Al2 Ga1 N1 P2 [#156], germanium incorporated on the gallium sublattice, 1 in 4 | hybrid DFT (HSE06) | computed electronic gap between occupied and empty levels: 0.000 eV
C2 Si1 Zr1 [#156], niobium incorporated on the zirconium sublattice (site 1 of 3), 16.7% Nb | hybrid DFT (HSE06) | computed electronic gap between occupied and empty levels: 0.000 eV | maximum site-projected spin moment: 0.462 μ_B
alpha-quartz GeO2 [#152], nitrogen incorporated on the oxygen sublattice, 16.7% N | hybrid DFT (HSE06) | computed electronic gap between occupied and empty levels: 2.967 eV | net magnetic moment of the simulation cell (spin only): 1 μ_B | maximum site-projected spin moment: 0.619 μ_B
As2 Ga5 P2 Sb1 [#8], neutral antimony-on-arsenic antisite defect (site 1 of 2), 30-atom cell | DFT (r2SCAN) | computed electronic gap between occupied and empty levels: 0.142 eV
ordered Ge0.9Si0.1 [#8], neutral germanium vacancy (site 6 of 9), 30-atom cell | HSEsol (remark: doubtful: the moment doesn't fit the electron count, so bands are partly filled on this k-mesh) | computed electronic gap between occupied and empty levels: 0.000 eV | net magnetic moment of the simulation cell (spin only): 1 μ_B | maximum site-projected spin moment: 0.125 μ_B
Al2 Ga4 N3 P3 [#156], sulfur incorporated on the phosphorus sublattice (site 1 of 3), 1 in 9 | hybrid DFT (HSE06) (remark: doubtful: the step to a band edge, which was taken from another method's bands, may not hold here) | computed electronic gap between occupied and empty levels: 0.000 eV
Mg3Hg2ZnS6 [P3m1], Li substituting for Hg (site 1 of 2), 1 in 6 | DFT (LDA) | computed electronic gap between occupied and empty levels: 0.000 eV
Cd2ZnS3 [P3m1], P substituting for S (site 6 of 6), 16.7% P | rev-vdW-DF2 | computed electronic gap between occupied and empty levels: 0.000 eV
O1 Se1 W1 [#187] | rev-vdW-DF2 | computed electronic gap between occupied and empty levels: 0.000 eV
Al2 Ru1 [#139], manganese incorporated on the ruthenium sublattice, 1 in 9 | DFT (PBE) | computed electronic gap between occupied and empty levels: 0.000 eV
B20 RuSi, neutral silicon-on-ruthenium antisite defect, 32-atom cell | hybrid DFT (HSE06) (remark: doubtful: the step to a band edge, which was taken from another method's bands, may not hold here) | computed electronic gap between occupied and empty levels: 0.000 eV
Mo1 S1 Se1 [#187], neutral sulfur vacancy, 24-atom cell | optB88-vdW | computed electronic gap between occupied and empty levels: 0.025 eV
As1 Cl1 In1 Lu1, neutral indium-on-lutetium antisite defect in a sheet, 36-atom cell | HSE06+D4 | computed electronic gap between occupied and empty levels: 0.879 eV
H4FeO2Cl2 [C2/m] | HSE03 | computed electronic gap between occupied and empty levels: 3.623 eV | maximum site-projected spin moment: 3.689 μ_B
As3 Ga1 In2 [#156], neutral indium vacancy (site 2 of 2), 24-atom cell | DFT (PBE) | computed electronic gap between occupied and empty levels: 0.000 eV
CdZnO2 [P-4m2], Al substituting for Zn, 1 in 8 | DFT (PBEsol) | computed electronic gap between occupied and empty levels: 0.000 eV
Al1 Ga1 O3 [#148], nitrogen incorporated on the oxygen sublattice, 16.7% N | PBE0@PBE | computed electronic gap between occupied and empty levels: 2.664 eV | net magnetic moment of the simulation cell (spin only): 1 μ_B | maximum site-projected spin moment: 0.274 μ_B
matlockite (PbFCl) [P4/nmm], In substituting for Pb, under -1.5% of biaxial strain in the (001) plane, 12.5% In | PBE0@PBE | computed electronic gap between occupied and empty levels: 1.974 eV | net magnetic moment of the simulation cell (spin only): 1 μ_B | maximum site-projected spin moment: 0.303 μ_B
Al2 N1 P1 [#156], neutral phosphorus-on-nitrogen antisite defect, 72-atom cell | HSE03 | computed electronic gap between occupied and empty levels: 0.151 eV
Ga6PSb5 [P1] | DFT (r2SCAN) | computed electronic gap between occupied and empty levels: 0.097 eV
Ag1 N2 Na1 O4 [#8], carbon incorporated on the nitrogen sublattice (site 2 of 2), 25% C | HSE06@PBE | computed electronic gap between occupied and empty levels: 2.007 eV | net magnetic moment of the simulation cell (spin only): 1 μ_B | maximum site-projected spin moment: 0.174 μ_B
As1 Sb3 Se3 [#160], sulfur incorporated on the arsenic sublattice, 1 in 4 | r²SCANh | computed electronic gap between occupied and empty levels: 1.020 eV | net magnetic moment of the simulation cell (spin only): 1 μ_B | maximum site-projected spin moment: 0.142 μ_B
ordered Ge0.75Si0.25 [#186], boron incorporated on the germanium sublattice (next to 1 Ge and 3 Si), under -1.6% of biaxial strain in the (0001) plane, 1 in 24 | DFT (PBE) | computed electronic gap between occupied and empty levels: 0.000 eV
Cu2 Ga1 In1 O4 [#164], neutral hydrogen in an interstitial position, 32-atom cell | PBE+D3(BJ) | computed electronic gap between occupied and empty levels: 0.000 eV
Ga2 In2 S1 Se3 [#156], cobalt incorporated on the indium sublattice (next to 1 Ga and 3 Se), 1 in 8 | DFT (PBE) | computed electronic gap between occupied and empty levels: 0.000 eV
Zn7S4Se2Te [R3m], Bi substituting for Zn (site 5 of 7), 1 in 21 | AM05 | computed electronic gap between occupied and empty levels: 0.000 eV
β-H2CdO2, silver incorporated on the cadmium sublattice, under +1% of biaxial strain in the (0001) plane (on the ordered crystal's own axes), 1 in 6 | SCAN | computed electronic gap between occupied and empty levels: 0.911 eV
Ga1 In2 Sb3 [#8], arsenic incorporated on the antimony sublattice (next to 2 Ga and 2 In), 1 in 15 | PBE+D3 | computed electronic gap between occupied and empty levels: 0.076 eV
Cd1 P2 Zr1 [#156] | DFT (PBEsol) | computed electronic gap between occupied and empty levels: 0.000 eV
ordered SnSe0.5Te0.5 [#166] | DFT (LDA) | computed electronic gap between occupied and empty levels: 0.026 eV
Ag2 Ba1 Se4 Sn1 [#23], neutral silver-on-tin antisite defect, 32-atom cell | B3LYP | computed electronic gap between occupied and empty levels: 0.907 eV | net magnetic moment of the simulation cell (spin only): 1 μ_B | maximum site-projected spin moment: 0.155 μ_B
As3 Ga2 In3 P2 [#160], silicon incorporated on the arsenic sublattice (site 3 of 3), 11.1% Si | DFT (PBEsol) | computed electronic gap between occupied and empty levels: 0.000 eV